First-principles data

## Ca2ZrHfO6 (Fm-3m)
DFT (PBEsol) results
average ε∞: 4.581
long-wavelength refractive index n∞ averaged over polarisation directions: 2.140
birefringence (ne − no): 0.000

## WMo2SnTe8 (Pm)
PBE+D3(BJ) results
formation energy: -0.07 eV per atom

## beta-FeP4 (C2/c), (001) surface, 8.2 Å film
DFT (PBEsol) results
remark: doubtful
E_surf: 1.11 J m-2

## CdCl2-type cadmium bromide, 2D slab, 2 layers
DFT-LDA results
cleaving energy: 0.12 J m-2

## Ti2InN3 (P-3m1)
SevenNet-0 (machine-learned potential) results
atomic volume: 10.7 Å3/atom

## ZrSnSe3Te (P3m1), Bi at the Sn position, 1 in 4
rev-vdW-DF2 results
near-Fermi-level density of states (DOS, window half-width ≈ 0.4 eV): 0.253 states/eV per atom

## SrAlGe, (11-20)-oriented slab, about 11 Å thick (on the ordered crystal's own axes), with Zn for the outermost Al
DFT (PBEsol) results
near-Fermi-level density of states (DOS, window half-width ≈ 0.2 eV): 0.446 states/eV per atom

## Cs2Nb2I3Br3 (Amm2)
r2SCAN0 results
calculated width of the largest electronic gap close to EF: 2.407 eV
calculated gap between the highest occupied and lowest unoccupied levels: 2.407 eV